DFT results

crystal; symmetry; case; theory; remark; net spin moment of the cell [μB]; largest spin moment on one atom [μB]
MnAt2; C2/m; neutral Cu interstitial, 36-atom cell; DFT (PBEsol); doubtful; 0.004; 4.714